First-principles data

Compound & Symmetry & Method & Calculated bandgap energy [eV] \\
\hline
In$_2$GaAs$_2$Sb & P3m1 & MS2 & 0.00 \\